DFT results

Within ωB97M-V/SMD//B3LYP-D4, the aqueous oxidation of the Si-Si bond of SiH(OSiH3)2-SiH3 (a cluster model of silicon's native oxide) by H2O2 (microsolvated by 3 additional H2O, c(etchant) = 1 mol/L, oxidation in multiple steps) (remark: this method missed its lab check) is found to have a gas-phase electronic part of the Gibbs energy barrier at 25 °C of -8.4 kJ/mol, a continuum solvation part of the Gibbs energy barrier at 25 °C of 49.9 kJ/mol, a zero-point part of the Gibbs energy barrier at 25 °C of 4.1 kJ/mol, a thermal enthalpy part of the Gibbs energy barrier at 25 °C of -5.1 kJ/mol and an entropic (-TΔS) part of the Gibbs energy barrier at 25 °C of 66.5 kJ/mol. An ordered alloy with In on 1 of 16 Si sites in Si (Fd-3m) (neutral Si15In cell of symmetry F-43m, in shear on (111) along [11-2], other stresses relaxed) was studied in r²SCAN (remark: on a k-mesh that may miss the band edges), where its calculated band gap (from the highest filled to the lowest empty level, so zero if the guest adds carriers, at 0% shear strain) equals 0.00 eV, its calculated band gap (from the highest filled to the lowest empty level, so zero if the guest adds carriers, at 1.4% shear strain) equals 0.00 eV, its calculated band gap (from the highest filled to the lowest empty level, so zero if the guest adds carriers, at 3.5% shear strain) equals 0.00 eV, its calculated band gap (from the highest filled to the lowest empty level, so zero if the guest adds carriers, at 7% shear strain) equals 0.00 eV, its calculated band gap (from the highest filled to the lowest empty level, so zero if the guest adds carriers, at 10.5% shear strain) equals 0.00 eV and its calculated band gap (from the highest filled to the lowest empty level, so zero if the guest adds carriers, at 14% shear strain) equals 0.00 eV. Within RPBE at r²SCAN's lattice, the nitrogen-nitrogen pair (N_O–N_O) in sinoite (disilicon dinitride oxide) (charge +2, C1 but nearly Cs symmetry, local vibrational mode: the highest of 2, mainly a stretch of N-N) (remark: its lab check passed, but had no case like this) is found to have a harmonic wavenumber of 1325 cm-1. Within DD-r²SCAN, the vacancy-carbon pair (V_B–C_N) in cubic boron nitride (minimum-energy configuration at every charge state) (remark: not checked against measurements) is found to have a lowest principal value of the elastic dipole (positive if it expands the crystal) (charge 0) of -0.1 eV, a middle principal value of the elastic dipole (positive if it expands the crystal) (charge 0) of 9.5 eV and a highest principal value of the elastic dipole (positive if it expands the crystal) (charge 0) of 9.5 eV. single Y adatom on a free-standing pristine 1H-WS2 monolayer was studied in r²SCAN+rVV10 (remark: not checked against measurements; assumes that the spin changes freely), where its barrier to pass through the sheet from where it lands equals 5.40 eV. An O atom (bonded to 1 In and 2 Ga at 1.81 to 2.16 Å) in amorphous In-Ga-Zn oxide (In:Ga:Zn = 2:1:1) (defect-free, quenched sample 2) was studied in r²SCAN (remark: such values missed their lab check; a learned potential made the glass), where its quadrupole coupling C_Q of ¹⁷O equals -4.93 MHz and its field-gradient asymmetry η equals 0.87. the reaction NiCp(NO)* → Ni(cyclo[CCHCHCHCH])(NO)* + H* on Al/Ni-terminated NiAl(110) was studied in rev-vdW-DF2 (remark: this method puts whole depositions too far uphill), where its reaction energy (each species adsorbed separately) equals 0.67 eV. Within r²SCAN, monoclinic (P21/c) ZrO2 with Mg on 3.12% of the cation sites and compensating vacancies on 1.56% of the O sites (clamped to the polar phase's (001) plane at -3% biaxial strain, in its own lowest orientation, one quasi-random Zr31MgO63 cell) (remark: not checked against measurements) is found to have an energy relative to the polar Pca21 film of -38.2 meV per formula unit.